Calculated properties

Compound & Case & Theory & Remark & Result \\
\hline
gaseous HfCpBr3 & name: tribromo(cyclopentadienyl)hafnium & G0W0@ωB97X-D3(BJ)//ωB97X-D3(BJ) & not checked against measurements & negative of the energy of occupied level 13 relative to vacuum, counted from the highest, degenerate levels grouped 23.2 eV; negative of the energy of occupied level 14 relative to vacuum, counted from the highest, degenerate levels grouped 23.6 eV; negative of the energy of occupied level 15 relative to vacuum, counted from the highest, degenerate levels grouped 28.1 eV \\
gaseous SO(OH) & name: hydroxooxosulfur & G0W0@ωB97X-D3(BJ)//ωB97X-D3(BJ) & not checked against measurements & negative of the energy of occupied level 13 relative to vacuum, counted from the highest, degenerate levels grouped 22.7 eV; negative of the energy of occupied level 14 relative to vacuum, counted from the highest, degenerate levels grouped 32.0 eV; negative of the energy of occupied level 15 relative to vacuum, counted from the highest, degenerate levels grouped 34.1 eV \\
gaseous SiMeBr2 & name: dibromo(methyl)silicon & G0W0@ωB97X-D3(BJ)//ωB97X-D3(BJ) & not checked against measurements & negative of the energy of occupied level 13 relative to vacuum, counted from the highest, degenerate levels grouped 24.1 eV; negative of the energy of occupied level 14 relative to vacuum, counted from the highest, degenerate levels grouped 24.7 eV \\
gaseous MoOCl3 & name: trichlorooxomolybdenum & G0W0@ωB97X-D3(BJ)//ωB97X-D3(BJ) & not checked against measurements & negative of the energy of occupied level 13 relative to vacuum, counted from the highest, degenerate levels grouped 15.2 eV; negative of the energy of occupied level 14 relative to vacuum, counted from the highest, degenerate levels grouped 25.3 eV; negative of the energy of occupied level 15 relative to vacuum, counted from the highest, degenerate levels grouped 29.2 eV \\